Simulation summary

| Formula | Space group | Case | Method | Remark | Vacuum work function [eV] |
|---|---|---|---|---|---|
| Zr₂Ni₂Sb | - | (100) slab, about 10 Å thick (on the ordered crystal's own axes), with Cu for the outermost Ni | r²SCAN | - | 3.79 |
| Sc₈C₂N₃ (110) surface | C2/m | 11.0 Å film | HSE | - | 3.26 |
| InSn₃Bi (010) surface | P2₁/m | 6.0 Å film | HSE | - | 3.92 |
| Mg₃Y₃CuSi₂ (101̄0) surface | P6̄2m | 12.4 Å film | r²SCAN | - | 2.97 |
| MnAsS4 | C2/m | sheet, 2 layers | r²SCAN | - | 5.69 |
| Ti₂VSe₆ | C2/m | atomically thin sheet, 1 layer | HISS | doubtful: this k-mesh is coarse for a metal | 6.31 |
| YNi₂Sb₂ (100) surface | P4/nmm | 6.5 Å film | HSE | - | 4.24 |
| ScBi₂SbSe₆ | - | Cl substituting for Se (site 2 of 6) in a sheet, 1 in 24 | GGA-PBEsol | doubtful | 4.61 |
| Sr₄ZnIn (110) surface | P4/mmm | 8.4 Å film | r²SCAN | - | 2.83 |
| Hg₂NbF₆ (101̄0) surface | P3̄1m | 4.3 Å film | GGA-PBEsol | - | 6.13 |
| ordered Sr₀.₅Ca₀.₅Ga (110) surface | Amm2 | 9.1 Å film | GGA-PBEsol | - | 3.04 |
| SnGeTe₃ | P3̄1m | atomically thin sheet, 2 layers | HSE | - | 5.03 |
| Mg₄Ag₃Ge (112̄0) surface | R3̄m | 4.7 Å film | r²SCAN | - | 3.92 |
| Nb₅GaSn₂ (100) surface | C2/c | 10.6 Å film | r²SCAN | - | 4.31 |
| Pt₃GeBi₅ (101̄0) surface | P31m | 11.4 Å film | r²SCAN | - | 4.20 |
| MoPt₅Cu₄ (110) surface | P4/mmm | 5.8 Å film | vdW-DF-cx | - | 5.23 |
| MgLaIr₂Ge₂ (101̄0) surface | P3̄m1 | 7.5 Å film | HSE | - | 4.71 |
| InAu₂SbBi₂ | - | (112̄0) slab, about 9 Å thick (on the ordered crystal's own axes), with Sn for the outermost In | SG4 | - | 4.10 |
| TaNb9 | P4/mmm | (101) surface, 9.6 Å film | r²SCAN+D3(BJ) | - | 3.56 |
| Sc₄Rh₅In (110) surface | P4/mmm | 6.8 Å film | r²SCAN | - | 4.20 |
| Rh₂B (010) surface | Pnma | 5.7 Å film | r²SCAN+D3(BJ) | - | 4.94 |
| ordered InSe₀.₇₅S₀.₂₅ | - | neutral vacant In site (site 3 of 8) in a sheet, 32-atom cell | GGA-PBEsol | doubtful | 5.59 |
| LaPdAuGe₂ (100) surface | P4/nmm | 4.4 Å film | HSE12 | - | 4.17 |
| SrPdSi₃ (100) surface | I4mm | 8.5 Å film | r²SCAN+SOC | - | 3.84 |